Computed values

V2OF5 [P1]
functional: r2SCAN+U shifted to the HSE06 gap
onset of direct absorption at 1 per μm: 3.11 eV
theoretical onset above band gap: 0.27 eV
onset of direct absorption at 10 per μm: 3.36 eV
direct absorption at 589 nm: 0.00 per μm
efficiency of an ideal solar cell 0.5 μm thick by direct absorption: 3.5 %

Na5CeO5 [C2/m]
functional: DFT (r2SCAN)
mean Bader basin volume (Na): 9.0 Å³
mean Bader basin volume (Ce): 15.7 Å³
mean Bader basin volume (O): 19.0 Å³

CaHoCuSe3 [Cmcm]
functional: hybrid DFT (HSE06)
remark: 4f levels left out
theoretical band gap: 1.82 eV

PdPt9Ga2 [P4/mmm]
functional: DFT (r2SCAN)
reflectance (450 nm): 60 %
reflectance (550 nm): 65 %
reflectance (633 nm): 65 %
reflectance (650 nm): 65 %

Pd3Cu2Au7 [Fmmm]
functional: DFT (r2SCAN)
permittivity at 633 nm (ε1): -7.1
permittivity at 633 nm (ε2): 14

SrAgF4 [I41/a]
functional: DFT (r2SCAN)
electron effective mass: 8.10 m_e

NaBaCuF6 [P312]
functional: hybrid DFT (HSE06)
theoretical least direct gap: 4.27 eV

Sc2SnS [R3m]
functional: DFT (r2SCAN)
interband ε2 (0.5 eV): 33
interband ε2 (0.75 eV): 20
interband ε2 (1 eV): 23
interband ε2 (1.25 eV): 27
interband ε2 (1.5 eV): 24
interband ε2 (2 eV): 19

TiRh2Pt5 [Pbam]
functional: DFT (r2SCAN)
plasma frequency: 3.64 eV
rms Fermi velocity: 2.89 ×10⁵ m/s
resistivity times mean free path: 12.0 ×10⁻¹⁶ Ω m²
lowest plasma frequency: 2.71 eV
highest plasma frequency: 4.58 eV
resistivity times mean free path along best axis: 8.22 ×10⁻¹⁶ Ω m²

Ta4ZnSi [I422]
functional: DFT (r2SCAN)
mean Bader charge (Ta): 0.63 e
mean Bader charge (Zn): -1.06 e
mean Bader charge (Si): -1.45 e

Rb3ScPu2Te6 [C2/m]
functional: r2SCAN+rVV10
electron mass (along a): 7.2 m_e

CsBiCuBr6 [P1]
functional: r2SCAN+U+rVV10
formation energy: -0.96 eV/atom

CrP [P63/mmc]
functional: DFT (r2SCAN)
reflectance (450 nm): 39 %
reflectance (550 nm): 43 %
reflectance (633 nm): 43 %
reflectance (650 nm): 43 %

Ba2Rh2Sb [C2/c]
functional: r2SCAN+rVV10
absorption of a small sphere in water (400 to 700 nm): 17 μm²/μm³
absorption of a small sphere in water (700 to 1350 nm): 4.7 μm²/μm³

Cs6Ho21S34Cl [C2/m]
functional: r2SCAN+rVV10
bulk over shear modulus: 1.72
longitudinal sound speed: 4.04 km/s
transverse sound speed: 2.31 km/s
mean sound speed: 2.57 km/s
Debye temperature: 255 K
minimum lattice thermal conductivity: 0.54 W/(m K)

Cs2MgZnF6 [R-3m]
functional: DFT (r2SCAN)
formation energy: -3.14 eV/atom

BaNpO3 [Pnma]
functional: r2SCAN+U
formation energy: -3.44 eV/atom

Cs3CoI5 [Pnma]
functional: r2SCAN+U+rVV10 shifted to the HSE06 gap
refractive index at long wavelengths: 1.83
electronic permittivity: 3.35
refractive index at 589 nm: 1.88
birefringence at long wavelengths: 0.019
birefringence at 589 nm: 0.020
Abbe number: 21

Ca3PbPo4 [Pmmm]
functional: hybrid DFT (HSE06)
theoretical least direct gap: 1.68 eV
theoretical band gap with spin-orbit coupling: 0.82 eV
theoretical least direct gap with spin-orbit coupling: 1.17 eV

Cs3Sc2NpTe6 [C2/m]
functional: r2SCAN+rVV10
hole mass (along b): 0.77 m_e
hole mass (along a): 1.2 m_e
hole mass (normal to the ab plane): 8.5 m_e

KBa2AcS4 [P2/m]
functional: r2SCAN+rVV10
electron density of states mass: 0.67 m_e
effective density of conduction states at 300 K: 1.4e+19 per cm³
distance to the next conduction band: 1.77 eV
hole mass: 1.6 m_e
hole density of states mass: 1.9 m_e
effective density of valence states at 300 K: 6.4e+19 per cm³

CsCoAmS3 [Cmcm]
functional: r2SCAN+rVV10
nearest neighbours (Co–S): 2.27 Å
nearest neighbours (Am–S): 2.74 Å
nearest neighbours (Cs–S): 3.47 Å

takedaite (Ca3(BO3)2)
functional: DFT (r2SCAN)
electron mass (in the ab plane): 0.68 m_e
electron mass (along c): 0.38 m_e

Ti3AgN [Cmcm]
functional: DFT (r2SCAN)
formation energy: -0.84 eV/atom